Boltzmann equation in PET-OMat, on a structure that the potential relaxed and DFT didn't gives triclinic Na2 Ni7 O14 (P1̄) (temperature: 300) (remark: without scattering by spins) an average lattice thermal conductivity at room temperature from the Boltzmann transport equation with a machine-learned potential of 3.79 W m-1 K-1, a maximum directional lattice thermal conductivity κ_lat at room temperature (BTE with MLIP force constants) of 7.02 W m-1 K-1, a lattice thermal conductivity along the least conductive direction at room temperature (BTE, machine-learned potential) of 0.73 W m-1 K-1, a max-to-min anisotropy ratio of the phonon thermal conductivity at room temperature from BTE calculations with a machine-learned force field of 9.58, a mean lattice contribution to the thermal conductivity at room temperature with all elements monoisotopic (Boltzmann equation, machine-learnt potential) of 3.82 W m-1 K-1 and an a-axis lattice thermal conductivity at room temperature (BTE, machine-learned potential) of 6.19 W m-1 K-1.
G0W0@r²SCAN predicts that rhombohedral F6 Si1 Sr1 (R3̄m) has a calculated smallest direct gap from G₀W₀, neglecting the electron–hole interaction of 12.96 eV.
DFT (r2SCAN) predicts that cubic C1 Ru3 Zr1 (Pm3̄m) has a ρ_ph(300 K) along the best-conducting direction (r2SCAN) of 11.53 μΩ·cm.
r²SCAN+U gives tetragonal Cs3 F7 Ni2 (I4/mmm) a bulk modulus B of 47 GPa.